amorphous InGaZnO4, O atom (of a hydroxyl; neighbours Ga at 1.98 Å (which has 5 O), In at 2.21 Å (5 O), In at 2.54 Å (6 O); H at 0.975 Å; 0.98 Å from the defect) at interstitial H (charge +1; as a hydroxyl; nearest metals Ga at 2.5 Å, In at 2.7 Å, In at 2.8 Å, Ga at 3.1 Å and In at 3.1 Å)
functional: r2SCAN
remark: such values missed their lab check; a learned potential made the glass
C_Q(¹⁷O): -5.73 MHz
EFG asymmetry parameter η: 0.18